## ordered Mg0.5Zn0.5O [R-3m], ε_[0001] = +2.4%, uniaxial
MACE-MPA-0 (machine-learned potential) results
strain energy E_s: 4.542 meV atom⁻¹
longitudinal stress in uniaxial tension (+) or compression (−): 6.150 GPa

## 6H-silicon carbide, -2.4% equibiaxial strain in (11-20)
PET-OMat-S (machine-learned potential) results
strain energy E_s: 20.85 meV atom⁻¹
half-trace of the in-plane stress tensor (compression negative): -13.55 GPa

## Ni2GeSi [Pmm2]
PBE results
lattice parameter a: 2.567 Å
b: 3.600 Å
c: 5.970 Å
density: 6.565 g/cc
mean NN distance: 2.376 Å

## SiSb [P-6m2]
PBEsol results
formation energy from the elements: 0.55 eV atom⁻¹

## PdTaNbSe6, sheet
PBEsol results
near-Fermi-level density of states (DOS, window half-width ≈ 0.2 eV): 0.179 states/eV per atom

## AlB2N3 [Cm], external pressure of 4 GPa
rev-vdW-DF2 results
lattice parameter a: 12.38 Å
b: 2.631 Å
c: 7.351 Å
density: 2.843 g/cc
mean NN distance: 1.506 Å
shortest Al nearest-neighbour distance: 1.762 Å

## ordered Ga1.5Al0.5O3 [R3], +3% equibiaxial strain in (0001)
PBE results
lattice parameter a: 5.151 Å
c: 13.26 Å
density: 5.432 g/cc
mean NN distance: 1.962 Å
shortest O nearest-neighbour distance: 1.933 Å
longest O–neighbour distance in the first coordination sphere: 2.154 Å

## Mn5B2Si [I4/mcm]
PBEsol results
formation energy from the elements: -0.48 eV atom⁻¹

## KBi2TaO6 [P4mm]
PBE results
formation energy from the elements: -1.81 eV atom⁻¹

## perovskite RbMnF3 [Pm-3m], +2.4% biaxial strain in the (001) plane
CHGNet 0.3.0+D3(BJ) (machine-learned potential) results
mean atomic volume: 16.1 Å³ per atom

## Zr5CN4 [R-3m]
PET-OMAD-S (machine-learned potential) results
remark: without LO-TO splitting
ω_max(Γ): 598 1/cm

## ScCu2InO4 [P2/m], ε_[100] = -3%, uniaxial
PBEsol results
strain energy E_s: 5.322 meV atom⁻¹
longitudinal stress in uniaxial tension (+) or compression (−): -4.058 GPa

## YSc2InN4 [R3m], +1.5% equibiaxial strain in (0001)
PBE results
strain energy E_s: 7.023 meV atom⁻¹
half-trace of the in-plane stress tensor (compression negative): 5.804 GPa

## fluorite-type PtAl2 [Fm-3m], +2% biaxial strain in the (001) plane
r2SCAN results
near-Fermi-level density of states (DOS, window half-width ≈ 0.2 eV): 0.385 states/eV per atom
average Fermi velocity: 10.21 10⁵ m/s

## Au2Ni2Pd2InGe [P3m1], at 1.5 GPa
PBEsol results
computed bandgap: 0.00 eV

## ordered Sc0.4In0.2Ga0.4N [Immm], external pressure of 6 GPa
PET-MAD-S 1.6 (machine-learned potential) results
mean atomic volume: 10.6 Å³ per atom